Calculated properties

- amorphous SiO$_2$ with 1.4 free OH per nm², ligand transfer O* + COF2 → O-COF* + F*, which hands F to a top Si atom (originally bonded to 4 O), simulation cell with a 1.45 nm² cross-section parallel to the surface: ωB97M-V//r2SCAN+rVV10 with a CCSD(T) cluster correction (remark: not checked against measurements; one patch of a glass that a learned potential made; the site is in a strained three-membered ring; the surface is metastable, as it has a lower form) pre-reaction adsorption energy, negative for a bound state -0.36 eV, ΔE from the separated reactants to the product -2.26 eV
- alpha-Al$_2$O$_3$ (R$\bar{3}$c), $\mathrm{Si_{Al}}$–$\mathrm{Zn_{Al}}$ center, charge 0, atom: Si with 6 O at 1.82 Å, part of the defect: PBEsol ΔSCF on r2SCAN geometries (remark: such values missed their lab check; the frozen core may make Si's shifts 10 to 20% too large) Si 2p BE shift referenced to the silicon-on-aluminum defect with charge +1 -0.60 eV
- the aqueous oxidation of the Si-H bond of Si(CH3)3-H (a cluster model of hydrogen-rich SiC or SiCO) by H2O2, 3 further explicit waters, etchant at 1 mol/L, one-step oxidation: ωB97M-V/C-PCM//B3LYP-D4 (remark: this method missed its lab check; the change with temperature is unreliable; B3LYP-D4 and ωB97M-V disagree, so the saddle may be misplaced; probably too high, as this functional overestimates saddles with a long O-O bond) base-10 logarithm of the per-bond Eyring rate in s⁻¹ at 80 °C and an etchant concentration of 1 mol L⁻¹ -13.5
- the reaction (CH3)3CNH2* → (CH3)3CNH* + H* on Mo(110) precovered with 3.6 N(CH3)2 per nm², 1.12 nm² cell: harmonic transition-state theory on optB88-vdW//rev-vdW-DF2 (remark: the same calculation in rev-vdW-DF2 missed its lab check on clean surfaces' barriers; the layer rearranges into a higher form than its reference, and a lower one may exist; may be too fast, as any rise to the separated fragments isn't counted) 200 °C forward rate constant, log10(k/s⁻¹) 5.3, 300 °C forward rate constant, log10(k/s⁻¹) 6.6, 400 °C forward rate constant, log10(k/s⁻¹) 7.6, log10 of the reactive sticking coefficient at 300 °C, neglecting site blocking by the layer -8.7
- gas-phase ion-pair formation e⁻ + As(NEtMe)2(OH) → As(NEtMe)2⁺ + OH⁻ + e⁻: r2SCAN-D4//ωB97X-D3(BJ) (remark: not checked against measurements) thermodynamic threshold (T = 0 K) 7.56 eV
- MgAl$_2$O$_4$ spinel, $\mathrm{Ni_{Al}}$: DFT-HSE06 closest nickel–oxygen distance, charge state +1 1.87 Å, displacement of Ni from the lattice site in charge state +1 0.00 Å, closest nickel–oxygen distance, charge state 0 1.89 Å, displacement of Ni from the lattice site in charge state 0 0.00 Å, closest nickel–oxygen distance, charge state -1 2.05 Å, displacement of Ni from the lattice site in charge state -1 0.00 Å
- CCOH adsorbed on Al/Cu-terminated η2-CuAl(001) (axes b < c < a): rev-vdW-DF2 net charge of the adsorbed species by Bader analysis -2.04 e, Δφ on adsorption at 1.23 nm² per adsorbate 0.16 eV, highest-frequency harmonic mode of the adsorbate 3353 1/cm
- CoSi$_2$ (Fm$\bar{3}$m), one He atom captured by the Co monovacancy, He adjacent to 8 Si and 5 Co, E$_f$(vacancy) included, reference states: He gas for the solute, pure Co for the removed atom: PBEsol on rescaled r2SCAN geometries (remark: not checked against measurements; a site further from the vacancy may bind it more) solution energy E$_{sol}$ excluding zero-point energy 4.14 eV, ZPE-corrected solution energy (ZPE from r2SCAN) 4.27 eV
- reaction Ni(iPr-amd)2* → Ni(iPr-amd)* + iPr-amd* on Ni/Si-terminated NiSi(111) precovered with 0.6 iPr-amd per nm², 1.54 nm² cell, iPr-amd: N,N'-diisopropylacetamidinate: RPBE//rev-vdW-DF2 (remark: the surface itself rearranges; the layer rearranges into a higher form than its reference, and a lower one may exist; the clean surface was searched harder than the layer; DFT didn't follow the whole path; it binds differently on the clean surface; the clean surface's value is doubtful) ΔΔE_TS (covered − clean, each vs. gas phase) 2.24 eV
- MgO (Fm-3m), vacancy of O, net spin 0 μB at charge +2 and 1 μB at charge +1: HISS (remark: this method missed its lab check) (+2/+1) CTL above the VBM 3.21 eV, (+2/+1) CTL below the CBM 4.60 eV
- amorphous In-Ga-Zn oxide (In:Ga:Zn = 1:3:6), Zn atom (bonded to 4 O; 3.54 Å from the defect) at an O vacancy (charge 0; the missing O was bonded to 4 Zn; nearest metals Zn at 1.6 Å, Zn at 1.8 Å, Zn at 1.9 Å, Zn at 2.6 Å and Ga at 3.5 Å): HSE06 on r2SCAN geometries (remark: such values missed their lab check; a learned potential made the glass) electric quadrupole interaction constant C_Q(⁶⁷Zn) 19.5 MHz
- monoclinic HfO2 (P21/c), C on O's site next to La on Hf's site, on the O site with 4 Hf neighbours at a mean 2.20 Å, net spin 0 μB at charge -1 and 1 μB at charge -2, in a metastable form at charge -1: DD-r2SCAN (remark: a lower electronic state was found; the host also self-traps holes; such values missed their lab check) free-to-bound emission linewidth at 0 K (hole capture in charge state -2) 0.47 eV
- single Ti atom adsorbed at an A-type, square-microfaceted step of Os(0001): transition-state theory on r2SCAN+rVV10 (remark: this method missed its lab check on barriers; the program warned about an electronic state) hopping rate per path for step descent at 25 °C 3.7 s⁻¹, hopping rate per path for step descent at 100 °C 970 s⁻¹, hopping rate per path for step descent at 250 °C 560000 s⁻¹, hopping rate per path for step descent at 400 °C 1.9e+07 s⁻¹
- pristine W(110), C atom (bonded to 2 H and 2 C, and to W of the surface) of intact adsorbed butanal, surface concentration Γ = 0.88 nm⁻²: RPBE ΔSCF on r2SCAN+rVV10 geometries (remark: not checked against measurements) core-level C 1s binding-energy shift (relative to C bonded to 2 H and 2 C in gaseous butanal, 1.50 and 1.52 Å from its heavy neighbours, after adding the adsorbate-free surface's work function) -1.23 eV
- O$_3$(ads) → O$_2$(ads) + O(ads) on Ru(0001) at a PF$_3$ precoverage of 2.9 nm⁻², 1.02 nm² of surface per periodic cell: RPBE//rev-vdW-DF2 (remark: an adsorbed state may be short-lived; only a state on top of the layer, and a chemisorbed one may have been missed; it may split as it lands; no saddle was found on the path) forward barrier on the proposed reaction coordinate, measured from the adsorbed reactant 0.03 eV
- amorphous phase of In-Ga-Zn-O with 2:3:1 cation stoichiometry, O atom (of a hydroxyl; neighbours Ga at 1.89 Å (which has 4 O), Ga at 1.92 Å (5 O); H at 0.972 Å; 0.97 Å from the defect) at interstitial H (charge -1; as a hydroxyl; nearest metals Ga at 2.6 Å, Ga at 2.6 Å, Ga at 2.8 Å, Ga at 3.4 Å and Zn at 3.4 Å): DFT-r2SCAN (remark: not checked against measurements; a learned potential made the glass; it may ionize in a larger cell; metals trap two of the electrons, and in HSE06 such forms are almost never as stable as charge +1; without the cell's charged background, about 0.2 eV higher per unit of positive charge; with the core hole its sign may differ) initial-state chemical shift of the O 1s binding energy from its mean in the defect-free film 1.39 eV, defect-induced initial-state shift in the O 1s binding energy of the same atom 0.57 eV
- hydroxylated rutile SnO$_2$(110) with 4.7 terminal OH and 4.7 bridging OH per nm², reaction O-H* + InMe3 → O-InMe2* + CH4 (first ligand exchange), cell cross-section 1.29 nm² parallel to the surface: r2SCAN+rVV10 (remark: other bonds change too; sensitive to the slab's thickness) zero-point correction to E$_a$ from the adsorbed state -0.06 eV, ZPE contribution to the saddle-point energy relative to the separated reactants -0.03 eV, ΔE$_{ZPE}$ of the overall reaction, from separated reactants to separated products 0.04 eV
- amorphous Ga-Zn mixed oxide with a molar Ga-to-Zn ratio of 1:1, O atom (neighbours Ga at 1.85 Å (which has 4 O), Ga at 1.88 Å (5 O), Zn at 1.95 Å (4 O)), pristine, quenched model 1, 1 eV broadening, energies calibrated against the measured ZnO peak: r2SCAN with half a core hole (remark: not checked against measurements; a learned potential made the glass) O K-edge XANES peak height (absolute cross section, peak 1 of 3) 0.88 Mb, O K-edge XANES peak height (absolute cross section, 2nd of 3 peaks) 1.41 Mb, absolute height of the 3rd of 3 oxygen K-edge absorption peaks 1.04 Mb
- gas-phase dissociation Ta(NtBu)(NMe2)2⁺ → Ta(NtBu)(NMe2) + NMe2⁺ (rearranged): ωB97M-V//ωB97X-D3(BJ) (remark: not checked against measurements) energy of dissociation at 0 K 3.74 eV
- Si$_2$Cl$_6$ adsorbate on the Si termination of TaSi$_2$(10$\bar{1}$2) with an existing CH$_3$ adlayer (6.5 CH$_3$ nm⁻²), 1.53 nm² of surface per periodic cell: r2SCAN+rVV10//rev-vdW-DF2 (remark: the same calculation in rev-vdW-DF2 missed its lab check on clean surfaces; the surface itself rearranges) E$_{ads}$ (negative if bound) -0.56 eV, change in adsorption energy relative to the clean surface (positive = weaker binding) -0.02 eV
- VSi$_2$ (P6$_2$22), $\mathrm{B_{i}}$ diffusion, along the slowest direction, in the (001) plane: PBEsol + harmonic transition-state theory on rescaled r2SCAN geometries and vibrations (remark: not checked against measurements; most of the impurity would be trapped at vacancies, so a measured diffusivity would be lower; reaching this path from the most stable site may cost more) log₁₀[D(100 °C)/(m² s⁻¹)] -36.9, log₁₀[D(400 °C)/(m² s⁻¹)] -23.1, log₁₀[D(800 °C)/(m² s⁻¹)] -16.7, activation energy for diffusion from the Arrhenius slope at 400 °C 2.30 eV, base-10 logarithm of the Arrhenius prefactor for diffusion in m²/s at 400 °C -5.9
- cubic ZnTe, $\mathrm{Sb_{Zn}}$, +1 charge state, 1 × 10²⁰ defects per cm³, excluding phonon scattering by free carriers: PBEsol (partly with r2SCAN force constants) + T-matrix and Boltzmann transport (remark: the same calculation in r2SCAN missed its lab check on dopants that give free carriers; the defect's scattering is probably a little low; from a small supercell, whose images affect the defect strongly) κ$_{lat}$(200 K) 10.1 W m⁻¹ K⁻¹, κ$_{lat}$(400 K) 5.87 W m⁻¹ K⁻¹, κ$_{lat}$(600 K) 4.11 W m⁻¹ K⁻¹
- β-Si$_3$N$_4$(0001) with 6.0 NH$_2$/nm² and 6.0 NH/nm², band of the antisymmetric stretch of H bonded to two B (one mode per cell) at the reacting site after the step N-H* + B2H6 → N-B2H5* + H2, cell covering 1.5 square nanometres: DFT-PBEsol (remark: not checked against measurements; the product may have lower forms; rough, from few k-points) IR intensity per cell summed over both in-plane directions 160 km/mol
- monoclinic ZrO$_2$ (P2$_1$/c), $\mathrm{Cl_{O}}$–$\mathrm{F_{i}}$ center, charge -1, spin 1/2, on the O site with 3 Zr at a mean 2.09 Å, about C1 symmetry, nucleus: Cl with 4 Zr at 2.48 to 2.85 Å, 5 O at 2.54 to 2.82 Å and 1 F at 2.55 Å, part of the defect, 2.48 Å from the atom with the most spin: DFT-HSE06 (remark: the sign means little, as η is near 1) eQV_zz/h for ³⁵Cl -11.6 MHz, quadrupole asymmetry parameter 1